DFT results

Formula & System & Functional & Remark & Effective coordination number (ECoN) of Na & Maximum displacement d$_{max}$ of Na from its ideal site [Å] & Average bond length d$_{av}$ of Ti [Å] & Shortest Ti bond length [Å] & Effective coordination number (ECoN) of Ti & Maximum displacement d$_{max}$ of Ti from its ideal site [Å] \\
\hline
perovskite SrTiO3 with 2 Na for Sr and 1 O vacancy in 8 formula units & lowest arrangement found, stress-free, space group P1 & r2SCAN+rVV10 & not checked against measurements; its symmetry isn't settled & 10.3 & 0.22 & 1.932 & 1.799 & 5.6 & 0.18 \\